chalcopyrite-type P₂SiZn by DFT (r2SCAN) → formation energy -0.4 eV per atom; vs lab value: formation enthalpy -123.9 kJ/mol